Simulation summary

## Ir(111) with a surface layer of Pt3Ga (T = 285 °C, strain = −2%)
VASP (RPBE) results
d-band centre (εd): -2.43 eV
lowest ΔE for place exchange with the second layer: 0.53 eV
adsorption energy per adsorbed CO: -1.09 eV
metal–CO stretching wavenumber at the top site: 493 cm⁻¹

## N4Ti3 (C2/c)
r2SCAN results
volume per atom: 11 Å^3/atom

## crystal of MoS2 grown at anion share 0.1 and a temperature of 475 °C, with niobium doping of 10^19 per cm³
Our DFT code (r²SCAN) results
remark: an upper limit
compensating charge density (log10 of the value in cm⁻³): 12

## PmMg2 (Fd-3m), interstitial H
r2SCAN results
remark: 4f moments left out
binding energy Eb of one inserted H atom: 0.53 eV
effective volume of one added hydrogen atom: 3.0 Å^3
change in total magnetization of the cell upon insertion of one H atom: 0.00 μB

## marcasite-type P2Ru(001) surface (Pnnm)
r²SCAN+rVV10 results
surface energy σ: 2.2 J m⁻²

## BaFeO3 (R3m)
r2SCAN results
ρ: 6.16 g/cc
energy relative to competing phases: -61 meV/atom
cohesive energy: 5.31 eV atom⁻¹
expt.: BaFeO3 (perovskite type): density 6.303 g/cm³ (X-ray cell volume)

## CdI2O2Pb2 (C2/m)
GLLB-SC results
calculated energy gap at the GLLB-SC level: 3.58 eV

## silver on a film of 3 BeTe atomic layers on (110)-oriented GaAs
Our DFT code (PBE) results
Schottky barrier to the conduction band: 1.09 eV
log₁₀ of the areal density of midgap states: 13.41 per eV and cm²
interfacial work of separation: 0.760 J m⁻²

## Y5AgSn2 (Cmcm)
r2SCAN results
ΔEf: -0.6 eV atom⁻¹

## Er2MgNi2(010) surface (Cmmm)
RPBE results
remark: on the Er side of (010), nearest to Ni
RPBE activation energy for N2 dissociation from the gas phase: 0.49 eV
ΔE‡(N2* dissociation, RPBE): 1.22 eV
RPBE transition-state energy for N2 dissociation: 0.49 eV
RPBE dissociative adsorption energy of N2 (adjacent fragments): -1.14 eV

## γ-ZrH (P42/mmc), (112) surface
r²SCAN+rVV10 results
surface energy σ: 2.0 J m⁻²

## CdPt3 (Pmma)
PBE results
volume per atom: 16 Å^3/atom